First-principles data

crystal; symmetry; theory; remark; energy relative to the composition-weighted average of Sn2TiSe6 and Sn2TiTe6 in their P-31m forms [meV atom⁻¹]
Se1 Sn2 Te5 Ti1; Cm; DFT-LDA; doubtful: it includes the strain energy of another functional's geometry; -2.965
Sn2TiTe2Se4; C2/m; mBEEF; doubtful: it includes the strain energy of another functional's geometry; 17.54